Computed values

Formula	Space group	Method	Remark	Formation energy [eV/atom]
GaAl2PSb2	Cm, #8	r2SCAN-L	doubtful: it includes the strain energy of another functional's geometry	-0.35
CoNi4Si10	I4/m	HSE06	doubtful: it includes the strain energy of another functional's geometry	-0.39
Ru4CoNi3Al8	I4/mmm, #139	r2SCAN-L	doubtful: it includes the strain energy of another functional's geometry	-0.73
Ga2Al2NP3	Cm, #8	r²SCAN	-	-0.63
K2SCl6	Fm-3m, #225	PBEsol+D3(BJ)	-	-1.41
BaSrRhGe	R3m	r²SCAN	-	-0.57
HfSn2SiO8	Immm, #71	SevenNet-l3i5 (machine-learned potential)	-	-2.25
YNi4Sb2	P42/mnm, #136	r2SCAN+rVV10	-	-0.43
Ag3Cu2	P4/mmm, #123	PBEsol	-	0.05
Zn3V2O8	Cmce, #64	TM	doubtful: it includes the strain energy of another functional's geometry	-1.95
Ti3TaW4	Cmm2, #35	r2SCAN+D3(BJ)	doubtful: it includes the strain energy of another functional's geometry	0.00
Ti6NiAg3Al2	I4mm, #107	HSE06	doubtful: it includes the strain energy of another functional's geometry	-0.07